Formula	Space group	Case	Functional	Remark	Result
AlB3N2As2	Pmm2	at 4 GPa	LDA	doubtful: the gap is so narrow that the bands may be inverted	average electron effective mass 0.40 m0
ZrHfSr2O6	P4/mmm, #123	at 2 GPa	PBEsol	-	a-axis lattice constant 4.099 Å; c-axis lattice parameter 8.200 Å; ρ_calc 6.521 g/cm3; ⟨d_NN⟩ 2.214 Å; shortest center-to-vertex distance in the Zr coordination polyhedron 2.049 Å; maximum first-shell Zr–neighbour separation r_max 2.063 Å